r2SCAN gives rhombohedral Ir2Ta3Ti3 (R32) a worst-axis ρ0λ of 15.9 ×10⁻¹⁶ Ω m².

r2SCAN+rVV10 predicts that monoclinic C14H14O2S2 (C2/c) has an energy separation between the two highest valence bands of 0.00 eV.

r2SCAN+U shifted to the HSE06 gap predicts that weberite-type CrMgNa2F7 has a long-wavelength refractive index of 1.41, a high-frequency dielectric constant ε∞ of 2.00, a n at 589 nm of 1.42, a long-wavelength birefringence of 0.009, a Δn(589 nm) of 0.010 and an Abbe number of 80.

r2SCAN gives Ba2NiIrIn4 (Amm2) an absorption cross section per particle volume (C_abs/V) for a small sphere immersed in water, 400 to 700 nm of 21 μm²/μm³ and an absorption cross section per particle volume (C_abs/V) for a small sphere immersed in water, 700 to 1350 nm of 6.5 μm²/μm³.

r2SCAN predicts that orthorhombic FeTaB2 (Pnma) has a Fe-projected spin moment magnitude from a calculation with spin-orbit coupling of 2.07 Bohr magnetons.

r2SCAN+rVV10 gives triclinic C5H5NIBr (P-1) a me* (DOS) of 4.1 m₀, an effective density of states in the conduction band at 300 K of 2e+20 per cm³, an energy of the next conduction band above the lowest one of 0.10 eV, a hole eff. mass of 8.6 m₀, an effective hole mass for density of states calculations of 11 m₀ and a VB effective density of states at 300 K of 9.7e+20 per cm³.

r2SCAN predicts that hexagonal InYCa (P63/mmc) has a worst-axis ρ0λ of 96.8 ×10⁻¹⁶ Ω m².

r2SCAN predicts that tetragonal Ga4CuIr3Y2 (P-4m2) has a stiffness matrix element C11 of 148 GPa, a stiffness matrix element C12 of 129 GPa, a stiffness matrix element C13 of 135 GPa, a stiffness matrix element C33 of 188 GPa, a stiffness matrix element C44 of 44.7 GPa and a stiffness matrix element C66 of 41.9 GPa.

r2SCAN gives triclinic Nb3Ca13Si8O36 (P1) a G of 54.0 GPa, a Young's modulus (Y) of 138 GPa, a Poisson ratio (ν) of 0.28, a theoretical density of 3.41 g/cm³, a K of 101 GPa and an elastic anisotropy (universal index) of 0.13.

r2SCAN gives tetragonal Pt4FeW (P4/mmm) a bulk modulus B0 of 255 GPa.

r2SCAN gives PdPt2Ga6 (P-3m1) a bulk modulus B0 of 126 GPa.

r2SCAN predicts that cubic AlNiGe (F-43m) has an E_form of -0.42 eV atom⁻¹.